Within WC+SOC, LaPt3 [Pm-3m] (on the lattice of LaSn3) (remark: doubtful) is found to have an average electron speed at the Fermi level of 2.614 10⁵ m/s.

Within DFT-r2SCAN, In5AlSb6 [R3] is found to have a softest optical mode frequency at q = 0 (negative if unstable) of 33.73 cm⁻¹.

SrHfCoAs2 [I-4m2] was studied in DFT-PBEsol, where its volume per atom equals 21 A^3/atom.

ordered Ge0.25Sn0.75Te0.75Se0.25 [Amm2] was studied in DFT-PBEsol (remark: without LO-TO splitting), where its ω_max(Γ) equals 152 cm⁻¹.

MgCd4Se2Te3 [R3m] was studied in DFT-r2SCAN (remark: without LO-TO splitting), where its ω_max(Γ) equals 273 cm⁻¹.

CaHgBr2 [R-3m] was studied in DFT-r2SCAN (remark: doubtful), where its electron effective mass m* equals 0.70 mₑ.

Within DFT-HSE06, RbKPtC2 [P3m1] is found to have a calculated bandgap energy of 1.8 eV.

Within HSE06+D3, ordered In0.5Ga0.5S0.75Se0.25 [P3m1] (at 3 GPa) is found to have a lattice constant a of 3.696 Å, a c lattice constant of 15.55 Å, a theoretical density of 4.915 g/cc, a mean nearest-neighbour distance of 2.433 Å, a shortest Ga–X distance (X in the first shell) of 2.351 Å and a first-shell Ga bond distance (max.) of 2.430 Å.

MgIn2Se4 [Fd-3m] was studied in AM05, where its E_f equals -0.7 eV per atom.

RbLi2TeF [P4/mmm] was studied in DFT-r2SCAN, where its E_f equals -1.6 eV per atom.

Within PBE0-1/3, AlTaO4 [F-43m] (on the lattice of AlVO4) is found to have a calculated bandgap energy of 8.1 eV.

cubic double perovskite Sr2AlTaO6 (-1.2% uniaxial strain along [001]) was studied in DFT-r2SCAN (remark: without LO-TO splitting), where its ω_max(Γ) equals 877 cm⁻¹.

Within rVV10, C2N2 [Pbca] (at 1 GPa) is found to have a softest optical mode frequency at q = 0 (negative if unstable) of 55.57 cm⁻¹.

In5GaAs3Bi3 [P3m1] was studied in DFT (LDA), where its density of states within about 0.4 eV of the Fermi energy equals 0.141 states/eV per atom.

WGeSi [I4mm] was studied in BEEF-vdW, where its density of states within about 0.2 eV of the Fermi energy equals 0.172 states/eV per atom and its average electron speed at the Fermi level equals 4.771 10⁵ m/s.

Within r²SCAN+SOC, TaAu [P21/m] (on the lattice of VAu) (remark: doubtful) is found to have a density of states within about 0.2 eV of the Fermi energy of 0.668 states/eV per atom.

Ga4Al2BP7 [R3m] was studied in DFT (LDA), where its electron effective mass m* equals 0.24 mₑ.

Within DFT-PBEsol, NaLi2BiI6 [R3] is found to have a static dielectric constant κ of 12.

Within DFT-PBEsol, ZrNbVN3 [Cm] (on the lattice of TaNbVN3) is found to have a density of states within about 0.2 eV of the Fermi energy of 0.473 states/eV per atom, a direction-averaged Drude plasma frequency of 2.960 eV and a (ρλ)_avg over directions of 16.67 10⁻¹⁶ Ω m².

MgZn5Te6 [P3m1] was studied in DFT-PBEsol (remark: without LO-TO splitting), where its ω_max(Γ) equals 288 cm⁻¹.

Within r²SCANh, ordered LiBa0.5Ca0.5Sb [P-3m1] is found to have a calculated direct gap Eg,dir of 1.474 eV.

Within DFT-r2SCAN, antifluorite Li2Te (remark: without LO-TO splitting) is found to have an ω_max(Γ) of 301 cm⁻¹.

Within PBEsol+DMFT, NbMnTe4 [P2/m] (on the lattice of IrMnTe4) is found to have a calculated bandgap energy of 0.0 eV.

Within DFT-PBEsol, Zr3V3SiAs2 [P-62m] is found to have a bulk modulus B0 of 165 GPa.